formula; system; functional; ground-state q_Bader(As) [e]; As Bader charge variation ΔQ with respect to the perfect lattice [e]
cubic GaAs; (Ga_As–Be_Ga) defect complex, charge -1, atom: As with 1 Be at 2.21 Å and 3 Ga at 2.46 to 2.47 Å, 2.2 Å from the defect; r2SCAN; -1.03; -0.36